{"compound": "Zn6MoWN8", "space_group": "Pm", "method": "PBEsol+U", "remark": "doubtful: it includes the strain energy of another functional's geometry", "mixing enthalpy with respect to Pmn21 Zn3MoN4 and Pmn21 Zn3WN4 [meV atom⁻¹]": 0.112}